Calculated properties

Mg2Au8Ga intermetallic (Immm) by r2SCAN meta-GGA → field gradient Vzz (Mg) -1.17 ×10²¹ V/m², field gradient's asymmetry (Mg) 0.14, quadrupole coupling size (Mg) 5.61 MHz, highest NQR line (Mg) 1.68 MHz, field gradient Vzz (Ga) 9.57 ×10²¹ V/m², field gradient's asymmetry (Ga) 0.14
Mg3Rh4Sn intermetallic (R-3m) by r2SCAN meta-GGA → field gradient Vzz (Sn) -1.17 ×10²¹ V/m², field gradient's asymmetry (Sn) 0.00
MnNiAl2 intermetallic (P4/mmm) by r2SCAN meta-GGA → field gradient Vzz (Mn) -1.01 ×10²¹ V/m², field gradient's asymmetry (Mn) 0.00, quadrupole coupling size (Mn) 8.08 MHz, highest NQR line (Mn) 2.42 MHz, field gradient Vzz (Ni) 1.04 ×10²¹ V/m², field gradient's asymmetry (Ni) 0.00
lanthanum tin germanide LaSn2Ge (P4/mmm) by r2SCAN meta-GGA → field gradient Vzz (La) 3.78 ×10²¹ V/m², field gradient's asymmetry (La) 0.00, quadrupole coupling size (La) 18.8 MHz, highest NQR line (La) 4.03 MHz, field gradient Vzz (Sn) 16.2 ×10²¹ V/m², field gradient's asymmetry (Sn) 0.03
Y6Mg23Te (Fm-3m) by r2SCAN meta-GGA → field gradient Vzz (Y) 2.05 ×10²¹ V/m², field gradient's asymmetry (Y) 0.00, field gradient Vzz (Te) 0.00 ×10²¹ V/m²
BaAgIn2Pb (I4mm) by r2SCAN meta-GGA → field gradient Vzz (In) -7.60 ×10²¹ V/m², field gradient's asymmetry (In) 1, quadrupole coupling size (In) 142 MHz, highest NQR line (In) 21.6 MHz, field gradient Vzz (Pb) -4.91 ×10²¹ V/m², field gradient's asymmetry (Pb) 0.00
Mn5 O24 P6 Ti1 (P1) by r2SCAN+U → field gradient Vzz (Ti) 0.53 ×10²¹ V/m², field gradient's asymmetry (Ti) 0.56, quadrupole coupling size (Ti) 3.14 MHz, highest NQR line (Ti) 0.650 MHz
RhPt4In intermetallic (C2/m) by r2SCAN meta-GGA → field gradient Vzz (Rh) -3.73 ×10²¹ V/m², field gradient's asymmetry (Rh) 0.78, field gradient Vzz (In) -0.82 ×10²¹ V/m², field gradient's asymmetry (In) 0.40, quadrupole coupling size (In) 15.3 MHz, highest NQR line (In) 2.52 MHz